Simulation summary

interstitial H defect in the near-interface region of an amorphous SiO2/monolayer MoS2 stack, 0.4 Å inside 1L MoS2 from interface #2, 1 O neighbours at charge +1, 1 S neighbours at charge -1 / HISS (remark: one site in one model; includes a wider rearrangement of the stack; the same calculation in HSE06 missed its lab check) / (+1/-1) charge transition level above the VBM of monolayer MoS2 1.98 eV
Mo on Al's site near the interface of amorphous Al2O3 on monolayer MoS2, 2.3 Å into the amorphous Al2O3 from interface 1, at a site bonded to 4 O / HISS (remark: one site in one model; includes a wider rearrangement of the stack; not converged with the cell's size; the same calculation in HSE06 missed its lab check) / (+3/+2) charge transition level above the VBM of monolayer MoS2 0.35 eV / (+2/+1) charge transition level above the VBM of monolayer MoS2 0.90 eV
S on O's site near the interface of amorphous HfO2 on monolayer MoS2, 0.9 Å into the amorphous HfO2 from interface 2, at a site bonded to 3 Hf / HISS (remark: one site in one model; one charge is only metastable; a nearby site is lower; a lower state of another sort isn't counted; includes a wider rearrangement of the stack; the same calculation in HSE06 missed its lab check) / (+2/+1) charge transition level above the VBM of monolayer MoS2 2.28 eV